First-principles data

Compound  Space group  Theory  Result
Mg2Au6Sn  C2/m  DFT-r2SCAN  formation energy from the elements -0.3 eV per atom
C10H18O2  C2  r2SCAN+rVV10  formation energy from the elements -0.3 eV per atom
La2CuPuS5  Cmc2_1  DFT-r2SCAN  Pu 5f orbital occupancy per atom 5.3; DOS-weighted average of E − EF over occupied Pu 5f states -0.75 eV; S 3p orbital occupancy per atom 4.6; DOS-weighted average of E − EF over occupied S 3p states -3.29 eV
MnCo2CuN  P4/mmm  DFT-r2SCAN  μ_0M_s 1.43 T; Fermi-level spin polarization -56 %
Pt2Te3Se  C2/m  r2SCAN+rVV10  EFG tensor eigenvalue Vzz for Se -4.77 ×10²¹ V/m²; η of the EFG at Se 0.01
CaMg2Zn  P4/nmm  DFT-r2SCAN  plasma energy ħω_p 5.20 eV; rms electron group velocity at EF 7.15 ×10⁵ m/s; λ × ρ0 14.1 ×10⁻¹⁶ Ω m²; lowest free-carrier plasma energy 4.02 eV; ħω_p (max) 5.69 eV; resistivity × MFP along the best axis 12.6 ×10⁻¹⁶ Ω m²
Tl2Sr2NpO6  C2/m  r2SCAN shifted to the HSE06 gap  direct absorption onset at α = 1 μm⁻¹ 4.29 eV; calculated E_onset − Eg 1.02 eV; direct absorption onset at α = 10 μm⁻¹ 4.67 eV; direct contribution to the absorption coefficient at 589 nm 0.00 per μm; theoretical maximum power conversion efficiency of a 0.5 μm thick solar cell from direct absorption 0.2 %
TiTaSbO6  P-1  DFT-r2SCAN  stiffness coefficient c44 67.1 GPa; stiffness coefficient c55 68.5 GPa; stiffness coefficient c66 79.5 GPa; stiffness coefficient c14 -0.5 GPa; stiffness coefficient c15 3.6 GPa; stiffness coefficient c16 -2.7 GPa
K2SnF8  C2/m  DFT-r2SCAN  mh* along b 8.9 mₑ; mh at 20° to the (100) plane normal 9.0 mₑ
VSn2  P6_222  DFT-r2SCAN  distance between the nearest vanadium and tin atoms 2.94 Å
Bi6Ti3WO18  P1  DFT-r2SCAN  W 5d orbital occupancy per atom 3.0; VBM-referenced center of mass of the occupied W 5d partial DOS -4.62 eV; O 2p orbital occupancy per atom 4.9; VBM-referenced center of mass of the occupied O 2p partial DOS -2.51 eV
MgTi8O16  P1  r2SCAN+U shifted to the HSE06 gap  calculated E_onset − Eg 0.13 eV; direct absorption onset at α = 10 μm⁻¹ 1.49 eV; direct contribution to the absorption coefficient at 589 nm 11 per μm; theoretical maximum power conversion efficiency of a 0.5 μm thick solar cell from direct absorption 28.4 %